Crystal; Symmetry; System; Method; Substitution energy [eV]
Zr3O; R-3c; Se substituting for O, 1 in 8; MACE-MPA-0 (machine-learned potential); 4.64
SnZnS₂; -; indium on the zinc site in a sheet, 1 out of 8; MACE-MPA-0+D3(BJ) (machine-learned potential); 0.20